CO2/CO-covered tetragonal WSi2(112) (Si-terminated, 9.6 CO/nm²), A = 1.24 nm²
functional: RPBE//rev-vdW-DF2
remark: the same calculation in rev-vdW-DF2 missed its lab check on clean surfaces; the surface itself rearranges; the layer rearranges into a lower form than its reference; an adsorbed state may be short-lived; the layer has a lower arrangement that the search missed; the search may have missed a lower arrangement of the layer; may include a further rebuilding of the surface; the layer is metastable
adsorption energy (negative if bound): 1.18 eV

clean GaN(10-10) surface, ordered monolayer of the sulfonic acid C8H18O3S (R-SO3H → RSO3* + H*, R = octyl, H* on a surface anion), 4.06 molecules per square nanometre, with 2 in the computational cell
functional: BEEF-vdW on rev-vdW-DF2 geometries
remark: this kind of calculation missed its lab check; such changes were mostly too negative
change in work function on coating (the step in the vacuum level, with no band bending): -0.34 eV

an adlayer of CH on Al-terminated D023-ZrAl3(110), 1.47 nm² cell
functional: RPBE//rev-vdW-DF2
remark: not checked against measurements
mean formation energy per adsorbate (0.7 per nm², against CH4(g) and H2(g)): 1.43 eV
mean formation energy per adsorbate (4.1 per nm², against CH4(g) and H2(g)): 1.71 eV
mean formation energy per adsorbate (6.1 per nm², against CH4(g) and H2(g)): 1.79 eV
mean formation energy per adsorbate (8.2 per nm², against CH4(g) and H2(g)): 1.86 eV

zinc blende AlN with Be on 12.5% of the cation sites and Hf on 12.5% of the cation sites, stress-free, one quasi-random Al36Be6Hf6N48 cell
functional: r²SCAN+rVV10
effective coordination number of Al: 4.0
mean bond length of Al: 1.894 Å
effective coordination number of Hf: 4.0
mean bond length of Hf: 2.027 Å
effective coordination number of Be: 3.8
mean bond length of Be: 1.831 Å

thermal ALD of NiAl on Al-terminated NiAl(100) from Ni(dmap)2, then Al(CH3)2Cl, then H2, doses: 10 Pa for 2 s then 100 Pa for 10 s then 100 Pa for 10 s, with 5 s purges, dmap: 1-dimethylamino-2-propoxide
functional: a mean-field microkinetic model on rev-vdW-DF2 (worse than guessing on published processes)
remark: this model missed its lab check; growth from the precursor alone may be false; the precursor already loosens a ligand as it lands; the model has no sink for the precursor's carbon, so any that stays limits growth; saturation is unsure, as dense layers rebuild the surface; by-products leave only because the model's crowding weakens their binding; unlimited, CVD-like growth from an endless supply of gas, off the film's composition; not yet steady
net Al growth per cycle (300 °C): 20 atoms/nm²
net Ni growth per cycle (300 °C): 92000 atoms/nm²

Ru (space group No. 194), O_i–S_Ru defect pair, 96-site supercell, pair separation 4.13 Å, 1 common host neighbor, O coordinated by 4 Ru
functional: r²SCAN
displacement of S off the lattice site: 0.49 Å

the reaction HI* → H* + I* on Mo(110) precovered with 2.3 acac per nm², 1.75 nm² cell, acac: acetylacetonate
functional: harmonic transition-state theory on optB88-vdW//rev-vdW-DF2
remark: the same calculation in rev-vdW-DF2 missed its lab check on clean surfaces' barriers; the layer rearranges into a higher form than its reference, and a lower one may exist; the layer has a lower arrangement that the search missed; the saddle is mainly another motion than the bond's breaking
log10 of the backward rate constant in s⁻¹ (300 °C, per site at unit coverages): -13.9

zinc-blende SZn (space group No. 216), Na_Zn-Va_Zn, ground-state configuration in each charge state
functional: DD-r²SCAN
remark: the pair may not be bound; not checked against measurements
relaxation volume (charge -3, Fermi level at the valence band top): 5.3 Å³
relaxation volume (charge -3, Fermi level at the conduction band bottom): -24.4 Å³
slope of the formation energy with tensile biaxial strain in the (001) plane (charge -3, Fermi level at the valence band top, minimum over orientations): -28 meV/%
slope of the formation energy with tensile biaxial strain in the (001) plane (charge -3, Fermi level at the valence band top, maximum over orientations): -8 meV/%
slope of the formation energy with tensile strain under uniaxial stress along [110] (charge -3, Fermi level at the valence band top, minimum over orientations): -19 meV/%
slope of the formation energy with tensile strain under uniaxial stress along [110] (charge -3, Fermi level at the valence band top, maximum over orientations): 0 meV/%

bare (111)-oriented copper surface, Si atom (bonded to 3 O and C) of intact adsorbed SiPh(OMe)3, areal coverage of 0.67 per square nanometer
functional: r²SCAN ΔSCF on r²SCAN+rVV10 geometries
remark: not checked against measurements
core-level Si 2p3/2 binding-energy shift (relative to Si bonded to 3 O and C in gaseous SiPh(OMe)3, after adding the adsorbate-free surface's work function): 0.16 eV
initial-state part of the Si 2p3/2 shift (relative to Si bonded to 3 O and C in gaseous SiPh(OMe)3, after adding the adsorbate-free surface's work function): 2.00 eV
final-state (screening) part of the Si 2p3/2 shift (relative to Si bonded to 3 O and C in gaseous SiPh(OMe)3, after adding the adsorbate-free surface's work function): -1.84 eV

MoN (space group No. 62), He bound to the Mo vacancy, He coordination: 6 N + 4 Mo
functional: r²SCAN
Bader charge of He: -0.06 e
Bader volume of He: 4.8 Å³

AlNTi2 (space group No. 194), Y diffusing by the vacancy mechanism, replacing aluminum, with an aluminum-site vacancy as its partner
functional: r²SCAN
magnetic moment of Y (at the transition state): 0 μB
relaxation volume (at the transition state): 11.6 Å³
shortest Y-Al distance (at the transition state): 2.80 Å
shortest Y-Ti distance (at the transition state): 2.81 Å

amorphous In-Zn-O with In:Zn = 1:3, O atom (bonded to 2 In and 2 Zn; 3.89 Å from the defect) at an O vacancy holding two H (charge +2; as one H on metal and a hydroxyl; the missing O was bonded to 4 Zn; nearest metals Zn at 1.9 Å, Zn at 1.9 Å, Zn at 2.1 Å, Zn at 3.2 Å and Zn at 3.4 Å)
functional: HSE06 on r²SCAN geometries
remark: such values missed their lab check; a learned potential made the glass
quadrupole coupling C_Q of ¹⁷O: 4.41 MHz

RhSi (space group No. 62), Cd diffusing by the vacancy mechanism, Si-substitutional, in a pair with V_Si, axes chosen so that c > a > b, rich limits at Δμi = 0 or zero vacancy formation energy, whichever is reached first, without other compounds
functional: r²SCAN
remark: this method missed its lab check; diffusion in real samples may be far faster
activation energy of diffusion with equilibrium vacancies (Rh-rich): 2.04 eV
activation energy of diffusion with equilibrium vacancies (Si-rich): 3.73 eV

monoclinic O2Zr (space group No. 14), Cr_Zr center, charge +1, spin 1/2, about C1 symmetry, nucleus: O with 1 Cr at 1.78 Å and 2 Zr at 2.16 to 2.21 Å, 1.78 Å from the atom with the most spin
functional: r²SCAN on HSE06 geometries
remark: in a test radical the isotropic part was over 25% off the all-electron value
isotropic ¹⁷O hyperfine coupling a: -0.41 MHz
axial ¹⁷O hyperfine coupling b (A∥ = a + 2b): -11.7 MHz

Ta_Ti at the (113) twin boundary in C54 TiSi2, on the Ti site 3.5 Å from the boundary plane, 1 solute atom per 0.72 nm², a < b < c setting
functional: r²SCAN
remark: not checked against measurements
segregation energy from a substitutional site in bulk TiSi2 (negative if bound): 0.13 eV

unsupported 8-cation-layer (011) slab cleaved from ferroelectric o-HfO2 (Pca21), polar direction c, 3 O → 2 N exchanges at a density of 1 per 37 Å² on each side
functional: r²SCAN+rVV10
remark: not checked against measurements
mean bond length of O bound to 2 cations (at the polarization's positive face): 2.02 Å
mean Bader charge of O bound to 2 cations (at the polarization's positive face): -1.32 e

MgO (space group Fm-3m), Ti on Mg's site, net spin 1 μB at charge +1 and 2 μB at charge 0
functional: r²SCAN
mass-weighted displacement ΔQ between the charge states (+1/0): 1.12 amu^½ Å
largest displacement of an atom between the charge states (+1/0): 0.12 Å

low-cristobalite SiO2(101) (single-silanol coverage: 4.9 nm⁻²), band of the Si-O stretch of OH bonded to Mg and Si (one mode per cell) at the reacting site after the step Mg-O-H* + Hf(NMe2)4 → Mg-O-Hf(NMe2)3* + HNMe2 (earlier: MgCp2 binds at O-H and loses Cp as CpH, then H2O replaces the grafted group's Cp with OH, releasing CpH), simulation cell of 1.6 nm²
functional: GGA-PBEsol
remark: not checked against measurements; the product may have lower forms; rough, from few k-points
infrared intensity (per cell, summed over both in-plane directions): 180 km/mol

β-Si3N4 (0001) surface holding 6.0 F atoms and 6.0 NH species per nm², C atom (bonded to H, O and 2 C) of intact adsorbed AlMe2(OiPr), areal coverage of 0.67 per square nanometer
functional: r²SCAN ΔSCF on r²SCAN+rVV10 geometries
remark: its lab check passed, but had no case like this; at best metastable, as a reacted form is lower
core-level C 1s binding energy (from the vacuum level of the adsorbate-free surface, calibrated to one measured line): 291.02 eV

clean GaSb(110) surface, reaction Bi(CH3)3(g) → Bi(CH3)2* + CH3* (dissociative adsorption; Bi(CH3)2 goes to the Sb atom and CH3 to the Ga atom) at two bonded surface atoms (bare Ga and bare Sb), surface supercell of 1.58 nm²
functional: RPBE//r²SCAN+rVV10
remark: not checked against measurements
adsorption energy before reaction (negative if bound): 0.07 eV
reaction energy (from the separated reactants to the product): -0.41 eV

interstitial H near the interface of Al2O3 on Al0.25Ga0.75N(0001), 4.8 Å into the amorphous Al2O3 from interface 1, the Ga face, (0001), of Al0.25Ga0.75N against Al2O3, bonded to 1 O at charge +1, bonded to 1 Al at charge -1, Fermi level at the VBM of Al0.25Ga0.75N, against H2 molecules
functional: HSE
remark: one site in one model; not checked against measurements
formation energy (charge +1): -2.71 eV
formation energy (charge -1): 3.82 eV

aqueous cleavage of the Ge-O bond of GeH2(GeH3)-OH (a cluster model of germanium) by water, microsolvated by 3 additional waters, in pure water, associative channel
functional: ωB97M-V/C-PCM//B3LYP-D4
remark: this method missed its lab check; the change with temperature is unreliable
log10 of the Eyring rate per bond in s⁻¹ (80 °C, in pure water): -4.4
log10 of the Eyring rate per bond in s⁻¹ (160 °C, in pure water): -2.7

rocksalt-structured ZnO with substitutional Si (4.17% of cation sites) and charge-compensating cation vacancies (4.17% of cation sites), zero pressure, one Zn44Si2O48 SQS
functional: DFT-LDA
remark: not checked against measurements
lattice constant a: 4.198 Å

HfN (space group Fm-3m), Cd on N's site, rich limits set by the pure elements or spontaneous vacancies, ignoring other compounds
functional: PBEsol on r²SCAN geometries
remark: not checked against measurements
solution energy (Hf-rich, Cd from bulk Cd): 6.89 eV
solution energy (N-rich, Cd from bulk Cd): 8.79 eV

Ir(acac)(CO)2 + GeH4 → IrH(GeH3)(acac)(CO)2 (oxidative addition, gas phase), acac: acetylacetonate
functional: ωB97X-D3(BJ)
Hirshfeld charge on the Ir in the product: 0.13 e

Si–O bond cleavage in SiF3-OSi(OH)3 (a cluster model of SiO2) by HF in aqueous solution, 2 added explicit waters, c(etchant) = 1 mol/L, along the associative path
functional: r²SCAN-D4/SMD//B3LYP-D4
remark: this method missed its lab check
Gibbs energy barrier at 25 °C (largest rise from the reactants or any minimum reached first): 38.1 kJ/mol
log10 of the Eyring rate per bond in s⁻¹ (25 °C, 1 mol/L of etchant): 6.1

the gas-phase silylation MoF5 + SiH2Cl2 → Mo(SiHCl2)F4 + HF
functional: PW6B95-D3(BJ)//ωB97X-D3(BJ)
remark: not checked against measurements
reaction enthalpy at 298 K: 66.7 kJ/mol

Si2Cl6(a) → SiCl2SiCl3(a) + Cl(a) on the Si-terminated (110) face of Mo5Si3
functional: RPBE//rev-vdW-DF2
remark: the reactant is unbound in this method, so this means little
activation barrier from the adsorbed reactant: 0.75 eV

reactant complex of the gas-phase oxidative addition Rh(EtCp)(CO) + CH3OH → RhH(CH3O)(EtCp)(CO), singlet state
functional: PW6B95-D3(BJ)//ωB97X-D3(BJ)
remark: not checked against measurements
enthalpy at 298 K relative to the separated reactants: -73.6 kJ/mol

amorphous mixed oxide of indium, gallium and zinc in the atomic proportions 2:3:1, O atom (bonded to 3 Ga at 1.86 to 1.93 Å), quenched sample no. 7, free of defects
functional: HSE06 on r²SCAN geometries
remark: such values missed their lab check; a learned potential made the glass
quadrupole coupling C_Q of ¹⁷O: 5.06 MHz

Co(acac)2 + BCl3 → Co(acac)Cl + BCl2OC(CH3)(CHC(CH3)(O)) (gas phase), acac: acetylacetonate
functional: ωB97X-D3(BJ)
Co-O distance (reacting bond in the first reactant): 1.95 Å
Co-O Mayer bond order (reacting bond in the first reactant): 0.97
Hirshfeld charge on the Co in the first reactant: 0.43 e
B-Cl distance (reacting bond in the second reactant): 1.74 Å
B-Cl Mayer bond order (reacting bond in the second reactant): 1.33
Hirshfeld charge on the B in the second reactant: 0.16 e

Au (space group Fm-3m), Sc on Au's site at the 1/2⟨110⟩ 60° dislocation, Burgers vector 1/2⟨110⟩, line along ⟨110⟩, glide plane (111), one defect per 8.7 Å of line
functional: RPBE on PBEsol geometries
remark: the same calculation in r2SCAN missed its lab check in other metals
binding energy to the dislocation (positive if they attract): -0.01 eV